Calculated properties

Compound  Space group  Case  Theory  Remark  Bulk modulus K [GPa]
Cu4CaBaO6  #11  -  r2SCAN meta-GGA  -  58
Ag3Nb  #225  -  r2SCAN meta-GGA  -  140
AlMn4W  #216  -  MACE-MPA-0 (machine-learned potential)  -  223
Cu2MgSiSe4  #121  -  DFT (PBEsol)  -  68
Al2Ti2O7  C2/c  -  rigid-ion Morse (force field)  -  107
Ag2LaSrSi2  #51  -  SevenNet-l3i5 (machine-learned potential)  doubtful: it relaxed to a cell whose proportions differ from the given one's by over 8%  63
Al5P2As2Sb  #5  constrained to the Ga5P2As2Sb lattice  GFN1-xTB (tight binding)  -  42
GaBiAg2Se4  #12  -  PET-OMat-S (machine-learned potential)  -  59